* gas-phase reaction Hf(CH3O)3Cp + SiH3NHSiH3 → Hf(N(SiH3)2)(CH3O)3 + CpH, second reactant: a molecular model of an imide bridge; surface modeled: silicon nitride: ωB97M-V//ωB97X-D3(BJ) (remark: not checked against measurements) enthalpy of reaction at 298 K 49.3 kJ/mol, free enthalpy of reaction ΔrG at 100 °C and 1 bar 48.3 kJ/mol, free enthalpy of reaction ΔrG at 200 °C and 1 bar 48.6 kJ/mol, free enthalpy of reaction ΔrG at 300 °C and 1 bar 49.0 kJ/mol, free enthalpy of reaction ΔrG at 400 °C and 1 bar 49.5 kJ/mol
* m-HfO2, Vac_O–F_O, at O sites with 4 Hf neighbors (average 2.20 Å) and 3 Hf neighbors (average 2.08 Å), spin moment 1 μB in the +2 charge state and 0 μB in the +1 charge state, with the +2 charge state in a metastable structure: HISS (remark: the pair isn't bound at some charges; such values missed their lab check) Franck–Condon relaxation energy in charge state +2 after a vertical transition from charge state +1 1.06 eV, Huang–Rhys S of the final charge state +2 after a vertical transition at the geometry of charge state +1 32, effective harmonic phonon energy of the q = +2 potential energy curve in the +2/+1 configuration coordinate diagram 27 meV, Franck–Condon relaxation energy in charge state +1 after a vertical transition from charge state +2 1.06 eV, Huang–Rhys S of the final charge state +1 after a vertical transition at the geometry of charge state +2 31, effective harmonic phonon energy of the q = +1 potential energy curve in the +2/+1 configuration coordinate diagram 28 meV